DFT results

1. rocksalt PbPo, (100) surface: r2SCAN ionization potential 4.6 eV
2. Y<sub>3</sub>AlO<sub>6</sub> (Cmc2<sub>1</sub>, #36), (110) surface: r2SCAN ionization potential 5.4 eV
3. Pt<sub>2</sub>In<sub>2</sub>O<sub>7</sub> (Fd-3m, #227), (110) surface: r2SCAN ionization potential 5.6 eV
4. Mg<sub>2</sub>AlO<sub>2</sub>(BO<sub>3</sub>) (Pbam, #55), (111) surface: r2SCAN ionization potential 5.9 eV
5. ErTaO4 (C2/c), (010) surface: r2SCAN (remark: 4f levels left out) ionization potential 8.0 eV
6. olivine-type Er<sub>2</sub>ZnS<sub>4</sub>, (101) surface: r²SCAN+rVV10 (remark: 4f levels left out) ionization potential 5.8 eV
7. LiAlSe2(110) (I-42d): r2SCAN ionization potential 6.4 eV
8. SiF<sub>4</sub> (I-43m, #217), (110) surface: r²SCAN+rVV10 ionization potential 11.0 eV
9. Cu<sub>2</sub>ZnSiSeS<sub>3</sub> (Pc, #7), (010) surface: r2SCAN ionization potential 5.3 eV
10. Lu<sub>2</sub>W<sub>3</sub>O<sub>12</sub> (Pbcn, #60), (100) surface: r2SCAN ionization potential 8.3 eV
11. SrCu<sub>2</sub>GeS<sub>4</sub> (I-42m, #121), (001) surface: r2SCAN ionization potential 5.3 eV
12. ordered Cd<sub>0.8</sub>Zn<sub>0.2</sub>S (I-4, #82), (120) surface: r2SCAN ionization potential 6.2 eV
13. CaY<sub>2</sub>S<sub>4</sub> (Pnma, #62), (100) surface: r2SCAN ionization potential 5.5 eV
14. Rb<sub>2</sub>LiYI<sub>6</sub> (Fm-3m, #225), (111) surface: r2SCAN ionization potential 5.9 eV
15. CdSiN<sub>2</sub> (Pmc2<sub>1</sub>, #26), (010) surface: r2SCAN ionization potential 4.6 eV
16. wolframite-type InVO<sub>4</sub>, (010) surface: r²SCAN+rVV10 ionization potential 7.4 eV
17. CdInSbTe (R3m, #160), (11-20) surface: r²SCAN+rVV10 ionization potential 5.1 eV
18. ZnNiGeO<sub>4</sub> (P4<sub>1</sub>22, #91), (001) surface: r2SCAN ionization potential 5.5 eV
19. LaSe<sub>2</sub> (P2<sub>1</sub>/c, #14), (100) surface: r²SCAN+rVV10 ionization potential 5.3 eV
20. Gd<sub>2</sub>Mo<sub>3</sub>O<sub>12</sub> (C2/c, #15), (010) surface: r²SCAN+U+rVV10 ionization potential 8.0 eV
21. NaAlTe2 (I4/mcm), (110) surface: r2SCAN ionization potential 4.2 eV
22. SrCoRuO<sub>5</sub> (C2/c, #15), (100) surface: r2SCAN ionization potential 5.2 eV
23. BaErCuS<sub>3</sub> (Cmcm, #63), (130) surface: r²SCAN+rVV10 (remark: 4f levels left out) ionization potential 4.0 eV
24. Zn<sub>2</sub>AlO<sub>2</sub>N (Cmc2<sub>1</sub>, #36), (100) surface: r2SCAN ionization potential 5.8 eV
25. SbAsSe<sub>3</sub> (Pnma, #62), (001) surface: r²SCAN+rVV10 ionization potential 5.3 eV
26. Sr<sub>2</sub>La<sub>2</sub>O<sub>5</sub> (Cmce, #64), (110) surface: r2SCAN ionization potential 4.4 eV
27. Au<sub>2</sub>S (Pn-3m, #224), (110) surface: r2SCAN ionization potential 5.9 eV
28. Sr<sub>2</sub>Ti<sub>6</sub>O<sub>13</sub> (C2/m, #12), (20-1) surface: r2SCAN ionization potential 3.3 eV
29. Ba5V5O14 (P-3m1), (11-20) surface: r2SCAN ionization potential 3.1 eV
30. ordered Cd<sub>0.5</sub>Zn<sub>0.5</sub>Te (P-4m2, #115), (112) surface: r²SCAN+rVV10 ionization potential 5.5 eV
31. LaOS (Cmce, #64), (100) surface: r²SCAN+rVV10 ionization potential 5.6 eV
32. BaGe<sub>2</sub>P<sub>2</sub> (P4<sub>2</sub>mc, #105), (100) surface: r²SCAN+rVV10 ionization potential 2.4 eV